Calculated properties

When Zr₄C₃O in Pm3̄m is calculated with DFT (PBEsol), the smallest principal value of the phonon-limited resistivity tensor at 300 K is 18.96 micro-ohm cm, the electrical resistivity anisotropy ratio (max/min) is 1.00, the phonon contribution to the electrical resistivity at 77 K (Ziman formula) is 1.51 micro-ohm cm, the temperature coefficient of resistivity (TCR) due to electron-phonon scattering at 300 K is 0.462 % per K, the Drude relaxation time at 300 K is 9.8 fs and the ħω_p (PBEsol) is 5.13 eV.

We ran DFT (r2SCAN) on Na₂Cd₂SnAs in P4mm and found that its smallest principal value of the phonon-limited resistivity tensor at 300 K is 21.31 micro-ohm cm, its electrical resistivity anisotropy ratio (max/min) is 28.20, its Ziman resistivity ρe-ph at T = 77 K (r²SCAN) is 7.18 micro-ohm cm, its phonon-limited (1/ρ)(dρ/dT) at T = 300 K from r2SCAN is 0.34 % per K, its Drude relaxation time at 300 K (r2SCAN) is 11.1 fs and its unscreened plasma frequency ωp from the r²SCAN functional is 3.75 eV.

We ran DFT (PBEsol) on Zr₂CS (zirconium carbosulfide) in R3̄m and found that its smallest principal value of the phonon-limited resistivity tensor at 300 K is 21.58 micro-ohm cm, its electrical resistivity anisotropy ratio (max/min) is 4.89, its phonon contribution to the electrical resistivity at 77 K (Ziman formula) is 3.02 micro-ohm cm, its temperature coefficient of resistivity (TCR) due to electron-phonon scattering at 300 K is 0.409 % per K, its Drude relaxation time at 300 K is 11.7 fs and its ħω_p (PBEsol) is 3.78 eV.

We ran DFT (PBEsol) on NbGaAl₂ in I4/mmm and found that its smallest principal value of the phonon-limited resistivity tensor at 300 K is 15.07 micro-ohm cm, its electrical resistivity anisotropy ratio (max/min) is 1.16, its phonon contribution to the electrical resistivity at 77 K (Ziman formula) is 1.52 micro-ohm cm, its temperature coefficient of resistivity (TCR) due to electron-phonon scattering at 300 K is 0.40 % per K, its Drude relaxation time at 300 K is 73.4 fs and its ħω_p (PBEsol) is 2.05 eV.

When NaAlSn in P4/nmm is calculated with DFT (r2SCAN), the smallest principal value of the phonon-limited resistivity tensor at 300 K is 54.73 micro-ohm cm, the electrical resistivity anisotropy ratio (max/min) is 53.92, the Ziman resistivity ρe-ph at T = 77 K (r²SCAN) is 17.04 micro-ohm cm, the phonon-limited (1/ρ)(dρ/dT) at T = 300 K from r2SCAN is 0.35 % per K, the Drude relaxation time at 300 K (r2SCAN) is 6.5 fs and the unscreened plasma frequency ωp from the r²SCAN functional is 3.04 eV.

We ran DFT (r2SCAN) on AlB₂ (aluminum diboride) in P6/mmm and found that its smallest principal value of the phonon-limited resistivity tensor at 300 K is 3.55 micro-ohm cm, its electrical resistivity anisotropy ratio (max/min) is 1.19, its Ziman resistivity ρe-ph at T = 77 K (r²SCAN) is 0.12 micro-ohm cm, its phonon-limited (1/ρ)(dρ/dT) at T = 300 K from r2SCAN is 0.55 % per K, its Drude relaxation time at 300 K (r2SCAN) is 14.6 fs and its unscreened plasma frequency ωp from the r²SCAN functional is 9.19 eV.

When CaNiN (calcium nickel nitride) in P4/mmm is calculated with DFT (PBEsol), the smallest principal value of the phonon-limited resistivity tensor at 300 K is 1.33 micro-ohm cm, the electrical resistivity anisotropy ratio (max/min) is 21.98, the phonon contribution to the electrical resistivity at 77 K (Ziman formula) is 0.32 micro-ohm cm, the temperature coefficient of resistivity (TCR) due to electron-phonon scattering at 300 K is 0.44 % per K, the Drude relaxation time at 300 K is 60.9 fs and the ħω_p (PBEsol) is 4.69 eV.

We ran DFT (r2SCAN) on CaNi2Zn3 in P6/mmm and found that its smallest principal value of the phonon-limited resistivity tensor at 300 K is 6.77 micro-ohm cm, its electrical resistivity anisotropy ratio (max/min) is 2.63, its Ziman resistivity ρe-ph at T = 77 K (r²SCAN) is 1.99 micro-ohm cm, its phonon-limited (1/ρ)(dρ/dT) at T = 300 K from r2SCAN is 0.356 % per K, its Drude relaxation time at 300 K (r2SCAN) is 13.2 fs and its unscreened plasma frequency ωp from the r²SCAN functional is 5.66 eV.

We ran DFT (PBEsol) on CaCuSbF in P4/nmm and found that its smallest principal value of the phonon-limited resistivity tensor at 300 K is 23.53 micro-ohm cm, its electrical resistivity anisotropy ratio (max/min) is 174.06, its phonon contribution to the electrical resistivity at 77 K (Ziman formula) is 7.82 micro-ohm cm, its temperature coefficient of resistivity (TCR) due to electron-phonon scattering at 300 K is 0.34 % per K, its Drude relaxation time at 300 K is 7.6 fs and its ħω_p (PBEsol) is 4.27 eV.

When AcOsN₂ in P4/mmm is calculated with DFT (r2SCAN), the smallest principal value of the phonon-limited resistivity tensor at 300 K is 8.16 micro-ohm cm, the electrical resistivity anisotropy ratio (max/min) is 4.33, the Ziman resistivity ρe-ph at T = 77 K (r²SCAN) is 1.68 micro-ohm cm, the phonon-limited (1/ρ)(dρ/dT) at T = 300 K from r2SCAN is 0.404 % per K, the Drude relaxation time at 300 K (r2SCAN) is 12.0 fs and the unscreened plasma frequency ωp from the r²SCAN functional is 6.09 eV.

We ran DFT (PBEsol) on LaMgSiAs in P3̄m1 and found that its smallest principal value of the phonon-limited resistivity tensor at 300 K is 23.65 micro-ohm cm, its electrical resistivity anisotropy ratio (max/min) is 9.38, its phonon contribution to the electrical resistivity at 77 K (Ziman formula) is 3.93 micro-ohm cm, its temperature coefficient of resistivity (TCR) due to electron-phonon scattering at 300 K is 0.39 % per K, its Drude relaxation time at 300 K is 12.4 fs and its ħω_p (PBEsol) is 3.42 eV.

When Y₂Ni₂In in Cmmm is calculated with DFT (PBEsol), the smallest principal value of the phonon-limited resistivity tensor at 300 K is 11.95 micro-ohm cm, the electrical resistivity anisotropy ratio (max/min) is 3.51, the phonon contribution to the electrical resistivity at 77 K (Ziman formula) is 3.18 micro-ohm cm, the temperature coefficient of resistivity (TCR) due to electron-phonon scattering at 300 K is 0.353 % per K, the Drude relaxation time at 300 K is 15.0 fs and the ħω_p (PBEsol) is 4.28 eV.

We ran DFT (PBEsol) on CaNiPH in P4/nmm and found that its smallest principal value of the phonon-limited resistivity tensor at 300 K is 20.01 micro-ohm cm, its electrical resistivity anisotropy ratio (max/min) is 11.21 and its ρ(300 K) for 8 nm × 8 nm wire is 28.1 micro-ohm cm.

When VSiB in Cmcm is calculated with DFT (PBEsol), the smallest principal value of the phonon-limited resistivity tensor at 300 K is 8.18 micro-ohm cm, the electrical resistivity anisotropy ratio (max/min) is 2.20, the phonon contribution to the electrical resistivity at 77 K (Ziman formula) is 0.47 micro-ohm cm, the temperature coefficient of resistivity (TCR) due to electron-phonon scattering at 300 K is 0.488 % per K, the Drude relaxation time at 300 K is 41.1 fs and the ħω_p (PBEsol) is 3.18 eV.

We ran DFT (PBEsol) on LaCd₂Al₂ in I4/mmm and found that its smallest principal value of the phonon-limited resistivity tensor at 300 K is 20.46 micro-ohm cm, its electrical resistivity anisotropy ratio (max/min) is 2.09, its phonon contribution to the electrical resistivity at 77 K (Ziman formula) is 5.05 micro-ohm cm, its temperature coefficient of resistivity (TCR) due to electron-phonon scattering at 300 K is 0.35 % per K, its Drude relaxation time at 300 K is 10.4 fs and its ħω_p (PBEsol) is 4.37 eV.

In the lab, TiN (Fm-3m) shows a plasma energy of 7 eV. We ran DFT (PBEsol) on TiN (titanium mononitride) and found that its smallest principal value of the phonon-limited resistivity tensor at 300 K is 13.86 micro-ohm cm, its electrical resistivity anisotropy ratio (max/min) is 1.00, its phonon contribution to the electrical resistivity at 77 K (Ziman formula) is 0.85 micro-ohm cm, its temperature coefficient of resistivity (TCR) due to electron-phonon scattering at 300 K is 0.45 % per K, its Drude relaxation time at 300 K is 5.6 fs and its ħω_p (PBEsol) is 7.92 eV.

We ran DFT (PBEsol) on ZrNbB4 in P6/mmm and found that its smallest principal value of the phonon-limited resistivity tensor at 300 K is 5.47 micro-ohm cm, its electrical resistivity anisotropy ratio (max/min) is 1.26 and its ρ(300 K) for 8 nm × 8 nm wire is 15.8 micro-ohm cm.

When LuCu2Ge2 in I4/mmm is calculated with DFT (PBEsol), the smallest principal value of the phonon-limited resistivity tensor at 300 K is 12.12 micro-ohm cm, the electrical resistivity anisotropy ratio (max/min) is 1.33 and the ρ(300 K) for 8 nm × 8 nm wire is 35.8 micro-ohm cm.

We ran DFT (PBEsol) on AgAl₄ in P3̄m1 and found that its smallest principal value of the phonon-limited resistivity tensor at 300 K is 5.52 micro-ohm cm, its electrical resistivity anisotropy ratio (max/min) is 1.32, its phonon contribution to the electrical resistivity at 77 K (Ziman formula) is 0.76 micro-ohm cm, its temperature coefficient of resistivity (TCR) due to electron-phonon scattering at 300 K is 0.38 % per K, its Drude relaxation time at 300 K is 9.9 fs and its ħω_p (PBEsol) is 9.05 eV.

When K₅Li₅Sb₂ in P3m1 is calculated with DFT (r2SCAN), the smallest principal value of the phonon-limited resistivity tensor at 300 K is 8.56 micro-ohm cm, the electrical resistivity anisotropy ratio (max/min) is 18.03, the Ziman resistivity ρe-ph at T = 77 K (r²SCAN) is 2.76 micro-ohm cm, the phonon-limited (1/ρ)(dρ/dT) at T = 300 K from r2SCAN is 0.344 % per K, the Drude relaxation time at 300 K (r2SCAN) is 52.9 fs and the unscreened plasma frequency ωp from the r²SCAN functional is 2.72 eV.

When Pt₄Zn₂Si in P4/mmm is calculated with DFT (r2SCAN), the smallest principal value of the phonon-limited resistivity tensor at 300 K is 4.30 micro-ohm cm, the electrical resistivity anisotropy ratio (max/min) is 1.61, the Ziman resistivity ρe-ph at T = 77 K (r²SCAN) is 1.06 micro-ohm cm, the phonon-limited (1/ρ)(dρ/dT) at T = 300 K from r2SCAN is 0.357 % per K, the Drude relaxation time at 300 K (r2SCAN) is 21.7 fs and the unscreened plasma frequency ωp from the r²SCAN functional is 6.27 eV.

We ran DFT (r2SCAN) on PdPtBi₂ in P3̄m1 and found that its smallest principal value of the phonon-limited resistivity tensor at 300 K is 11.79 micro-ohm cm, its electrical resistivity anisotropy ratio (max/min) is 1.54, its Ziman resistivity ρe-ph at T = 77 K (r²SCAN) is 2.94 micro-ohm cm, its phonon-limited (1/ρ)(dρ/dT) at T = 300 K from r2SCAN is 0.34 % per K, its Drude relaxation time at 300 K (r2SCAN) is 7.8 fs and its unscreened plasma frequency ωp from the r²SCAN functional is 6.84 eV.

We ran DFT (PBEsol) on Ca₂RhH₆ in Fm3̄m and found that its smallest principal value of the phonon-limited resistivity tensor at 300 K is 15.60 micro-ohm cm, its electrical resistivity anisotropy ratio (max/min) is 1.00, its phonon contribution to the electrical resistivity at 77 K (Ziman formula) is 1.31 micro-ohm cm, its temperature coefficient of resistivity (TCR) due to electron-phonon scattering at 300 K is 0.56 % per K, its Drude relaxation time at 300 K is 35.8 fs and its ħω_p (PBEsol) is 2.96 eV.

We ran DFT (PBEsol) on TiSb₂ (titanium diantimonide) in I4/mcm and found that its smallest principal value of the phonon-limited resistivity tensor at 300 K is 33.69 micro-ohm cm, its electrical resistivity anisotropy ratio (max/min) is 1.54, its phonon contribution to the electrical resistivity at 77 K (Ziman formula) is 6.85 micro-ohm cm, its temperature coefficient of resistivity (TCR) due to electron-phonon scattering at 300 K is 0.37 % per K, its Drude relaxation time at 300 K is 42.3 fs and its ħω_p (PBEsol) is 1.62 eV.